DFT results

Within r²SCAN, As4 Cu6 Sr1 (P-6m2, no. 187) is found to have a shear modulus of 23 GPa and a Young's modulus (Y) of 64 GPa.
Within r²SCAN, Ru1 Si2 (Cmce, no. 64) is found to have a ρ of 6.25 g/cc, a signed distance to the hull of all other phases (positive above) of -47 meV atom⁻¹ and a cohesive energy of the solid of 5.78 eV atom⁻¹.
Within r²SCAN, Sr2Rh4PtB4 (Fmmm) is found to have a shear modulus of 89 GPa and a Young's modulus (Y) of 227 GPa.
Na2 P1 Rb1 (Fm-3m, no. 225) was studied in HSE06, where its computed VBM–CBM gap equals 1.70 eV.